1. MnIn2GaO6 (space group P1): r²SCAN+U maximum integrated spin magnetization within an atomic sphere 3.35 μB
2. Lu2Fe12P7 (space group P-6): r²SCAN maximum integrated spin magnetization within an atomic sphere 2.70 μB
3. FrMgVF6 (space group Imma): r²SCAN+U maximum integrated spin magnetization within an atomic sphere 1.52 μB, mean spin-splitting energy over the uppermost 1 eV of the occupied bands 0.001 eV, mean spin-splitting energy over the first 1 eV of the unoccupied bands 0.002 eV, energy of the lowest competing magnetic order relative to the lowest altermagnetic order 0.0 meV per magnetic atom
4. dwornikite (NiSO4·H2O): r²SCAN+U maximum integrated spin magnetization within an atomic sphere 1.73 μB, energy of the lowest competing magnetic order relative to the lowest altermagnetic order -1.5 meV per magnetic atom